Simulation summary

TiN(001)/m-HfO$_{2}$(010)/TiN(001) stack with 7.5 extra O atoms per nm², O vacancy (2.1 Å into the monoclinic HfO2(010) from the electrode's outer plane; nearest its centre are O at 1.6 Å, O at 2.0 Å and Hf at 2.1 Å) in a stack / PBEsol on r2SCAN geometries (remark: atoms' shifts narrowly missed their lab check; one small model of the interface; includes a wider rearrangement of the stack) / defect-induced initial-state Ti 2p core-level shift for one atom 3.3 Å from the defect center 0.06 eV / defect-induced initial-state Hf 4f core-level shift for one atom 3.4 Å from the defect center 0.48 eV / defect-induced initial-state O 1s core-level shift for one atom 3.4 Å from the defect center 0.01 eV / defect-induced initial-state N 1s core-level shift for one atom 3.4 Å from the defect center 0.02 eV / defect-induced initial-state O 1s core-level shift for one atom 3.5 Å from the defect center 0.03 eV